Calculations on In2GaO4 (Fd-3m) with r2SCAN+rVV10 yield a V/N of 12.9 Å³ per atom.
With r2SCAN, we obtain for CdSc8Hf3Zr4N16 (R3m) a magnetization M of 0.00 μB per atom.
Calculations on Rb7NbBi2Sb2 (P21) (temperature: 300) with r2SCAN+rVV10 yield a r2SCAN BTE lattice thermal conductivity along c at room temperature of 0.27 W m-1 K-1.
Calculations on La4Tl3 (I4/mmm) with r2SCAN yield a bulk modulus B of 43 GPa.
With r2SCAN+U, we obtain for Y2MoO6 (P2/c) a density ρ of 5.51 g cm⁻³.
With Boltzmann equation in r2SCAN, we obtain for spinel trizirconium tetranitride (temperature: 300) an average κ_L at room temperature (BTE, r2SCAN) of 9.09 W m-1 K-1, a smallest eigenvalue of the κ_L tensor at room temperature (r2SCAN-BTE) of 9.09 W m-1 K-1, a max/min LTC anisotropy at room temperature (DFT-r2SCAN + BTE) of 1.00, a r2SCAN average phonon linewidth-to-frequency ratio at room temperature of 3.1 % and an off-diagonal share of the lattice thermal conductivity at room temperature from r2SCAN Boltzmann transport of 7.47 %.
Calculations on TiNb3 (Immm) with PBEsol yield an ω_log of 14.5 meV, a London penetration depth λ_L in the clean limit of 48 nm, a coherence length ξ of the defect-free superconductor of 12 nm, a Fermi-surface variation of the superconducting energy gap Δ of 22 % and an electron–phonon coupling constant times mean square phonon energy of 397 meV².
Calculations on InSnS2 (R-3m) with PBEsol yield a bulk modulus B of 63 GPa.